Computed values

1. cubic Ac4PRh3 in Pm-3m: PBEsol, harmonic lowest optical phonon at Γ (negative if imaginary) by PBEsol 36 cm⁻¹, highest phonon at Γ without the LO shift by PBEsol 231 cm⁻¹, lowest phonon among the waves that double the cell (negative if imaginary) by PBEsol 28 cm⁻¹, most imaginary phonon (negative, or 0 if there is none) by PBEsol 0 cm⁻¹, top of the phonon spectrum by PBEsol 254 cm⁻¹, mean phonon frequency by PBEsol 95 cm⁻¹
2. orthorhombic Cs2O2Zn in Ibam: PBEsol, harmonic lowest optical phonon at Γ (negative if imaginary) by PBEsol 32 cm⁻¹, highest phonon at Γ without the LO shift by PBEsol 458 cm⁻¹, lowest phonon among the waves that double the cell (negative if imaginary) by PBEsol 12 cm⁻¹, most imaginary phonon (negative, or 0 if there is none) by PBEsol 0 cm⁻¹, top of the phonon spectrum by PBEsol 462 cm⁻¹, mean phonon frequency by PBEsol 179 cm⁻¹
3. Ba3SrAl8 in P4/mmm: PBEsol, harmonic lowest optical phonon at Γ (negative if imaginary) by PBEsol 44 cm⁻¹, highest phonon at Γ without the LO shift by PBEsol 338 cm⁻¹, lowest phonon among the waves that double the cell (negative if imaginary) by PBEsol 21 cm⁻¹, most imaginary phonon (negative, or 0 if there is none) by PBEsol 0 cm⁻¹, top of the phonon spectrum by PBEsol 342 cm⁻¹, mean phonon frequency by PBEsol 168 cm⁻¹